Formula & Space group & Case & Theory & Remark & Result \\
\hline
0.25 ML O(hcp)/Ru(0001) in the (2×2) phase & - & reaction MoF6 → MoF5* + F*, lateral cell area 1.01 nm², under 10 Pa of gas & transition-state theory on rev-vdW-DF2//r2SCAN+rVV10 & this method missed its lab check on sticking probabilities; a structure isn't fully relaxed & log10 of the reverse rate constant in s⁻¹ (250 °C) 3.6 \\
Al₂Ti & Cmmm & Al-rich by 0.2 at.%, lattice parameter a smaller than b & RPBE + dilute-defect thermodynamics & the same calculation in r2SCAN missed its lab check on diffusion in compounds & effective activation energy at 300 °C of diffusion by the Al vacancy, formation plus migration (along a) 2.92 eV; effective activation energy at 300 °C of diffusion by the Ti vacancy, formation plus migration (along a) 2.74 eV; effective activation energy at 300 °C of diffusion by the Al antisite-vacancy pair, formation plus migration (along a) 2.53 eV; effective activation energy at 300 °C of diffusion by the Ti antisite-vacancy pair, formation plus migration (along a) 5.13 eV; effective activation energy at 300 °C of diffusion by the Al interstitial, formation plus migration (along a) 3.30 eV \\
clean TiN (100) facet & - & reaction RuCp2 → C10H9Ru* + H* (by C-H scission, with the H going to the surface's N; RuCp2 = bis(cyclopentadienyl)ruthenium) at a full inhibitor layer of butylphosphonic acid (bound by BuPO3H2 → PC4H10O3* + ½ H2; 5.6 per nm²), less one molecule per cell,, surface cell area 1.78 nm² & optB88-vdW//r2SCAN+rVV10 & not checked against measurements; a structure isn't fully relaxed; from a constrained structure, not a true saddle & transition-state energy (relative to the separated reactants) 4.37 eV; activation barrier (from the adsorbed state) 5.21 eV; shift of the transition-state energy by the inhibitor (inhibited less uninhibited surface, each at its best site) 4.06 eV \\
P at the Σ17 (530)[001] symmetric tilt grain boundary in bcc Mo & - & one solute atom per 0.87 nm² & PBEsol & the same calculation in r2SCAN missed its lab check & segregation energy from a substitutional site in bulk Mo (negative if bound) (most stable site) -1.60 eV \\
clean (110)-oriented RuAl surface & - & surface Al atom (bonded to 6 Ru and 3 Al, and to Cl of the adsorbate; level with the adsorbate-free surface's top heavy atom; one of 2 alike) beside reacted GeCl4 (split into ClGe (on Ru) and 3 × Cl (on Al and Ru)), areal coverage of 1.00 per square nanometer & RPBE ΔSCF on r2SCAN+rVV10 geometries & its lab check passed, but had no case like this; other products may be lower & core-level Al 2p3/2 binding-energy shift (relative to the substrate's own line) 0.68 eV \\
molecule of O₂ occupying an interstice in an amorphous oxide of In and Ga in the atomic ratio 3:1 & - & at a site beside a void where it rests at charge 0 as a triplet O2 molecule, with O bonded to In at 2.64 Å, and O bonded to In at 2.51 Å, In at 2.51 Å & HSE06 & a learned potential made the glass; not checked against measurements, and a related check on crystals missed; one site in one model; includes a lasting rearrangement of the glass & effective correlation energy U 1.01 eV \\
wurtzite-type Al₀.₇₅Sc₀.₂₅N with lanthanum substituted on 2.08% of the cation sites & - & 0 GPa, one Al₃₅Sc₁₂LaN₄₈ quasirandom supercell, spatially uniform +P to −P switching through P6_3/mmc & HSE06 on r2SCAN+rVV10 geometries & not checked against measurements & switching barrier 140.1 meV per formula unit \\
Ne + Bi system (two neutral atoms in free space) & - & state: lowest found, energy reference: free atoms & scalar-relativistic LDA & not checked against measurements; lacks spin-orbit coupling, which matters here & interaction energy (2.6 Å apart) 0.255 eV; interaction energy (2.8 Å apart) 0.099 eV; interaction energy (3 Å apart) 0.023 eV; interaction energy (3.25 Å apart) -0.015 eV; interaction energy (3.5 Å apart) -0.025 eV \\
gas-phase ion-pair formation e⁻ + SiMe3 → SiMe2⁺ + CH3⁻ + e⁻ & - & - & B2GP-PLYP-D3(BJ)//ωB97X-D3(BJ) & not checked against measurements & thermochemical threshold energy at 0 K 10.37 eV \\
polar o-phase (Pca21) Hf₀.₅Zr₀.₅O₂ (111) layer between two grounded Ir (111) contacts & - & single-domain ordered-alloy film of 8 cation layers, abrupt interfaces, fcc-Ir coherently strained to the film, cubic fluorite as the polarization reference & r2SCAN+rVV10 & this method missed its lab check; includes any change in the interface's bonding & change in the electron barrier on polarization switching (pointing away from the electrode minus toward it) -0.14 eV; change in the electron barrier on polarization switching (pointing away from the electrode minus toward it, scaled to a thick film) -0.13 eV; effective screening length -0.018 Å \\
gas-phase dissociative ionization e⁻ + GeCl3(OEt) → GeCl2(OEt)⁺ + Cl + 2 e⁻ & - & - & B2GP-PLYP-D3(BJ)//ωB97X-D3(BJ) & not checked against measurements & thermochemical threshold energy at 0 K 11.71 eV \\
the gas-phase dissociation ScCl2(SH) → ScCl2 + SH & - & - & ωB97M-V//ωB97X-D3(BJ) & not checked against measurements; unsure, as CCSD(T) disagrees & bond dissociation energy at 0 K 3.87 eV \\
the gas-phase dissociative ionization e⁻ + AlCl(OtBu) → Al(OtBu) + Cl⁺ + 2 e⁻ & - & - & ωB97M-V//ωB97X-D3(BJ) & not checked against measurements & thermochemical threshold energy at 0 K 15.82 eV \\
gaseous CuO2 & - & name: copper dioxide & r2SCAN-D4//ωB97X-D3(BJ) & not checked against measurements; the double hybrid and the other functionals disagree; a ground state's spin is unsure & vertical ionization energy 11.05 eV; vertical electron affinity 3.49 eV; adiabatic electron affinity 3.48 eV \\
hydroxylated hexagonal La2O3(0001), with 10.0 OH per nm² & - & etch step *La + *OH + HBr(g) → *La-Br + H2O(g) (HBr turning OH into H2O), 1.20 nm² supercell & r2SCAN+rVV10 & the surface has many forms, and lower ones may exist; the surface is metastable, as it has a lower form & zero-point correction to the reaction energy (from the separated reactants to the separated products) 0.07 eV \\
corundum (aluminum oxide) & - & point defect Ni(Al), q = -1, S = 2/2, without phonon–carrier scattering, n_def = 1×10²⁰ cm⁻³ & PBEsol (partly with r2SCAN force constants) + T-matrix and Boltzmann transport & the same calculation in r2SCAN missed its lab check on dopants that give free carriers; the defect's scattering is probably a little low; leaves out scattering by the defect's spin or reorientation & mean phonon-defect scattering rate (2 THz) 0.23 ns⁻¹; mean phonon-defect scattering rate (3 THz) 1.5 ns⁻¹; mean phonon-defect scattering rate (4 THz) 7.6 ns⁻¹; mean phonon-defect scattering rate (6 THz) 110 ns⁻¹; mean phonon-defect scattering rate (8 THz) 97 ns⁻¹; mean phonon-defect scattering rate (12 THz) 96 ns⁻¹ \\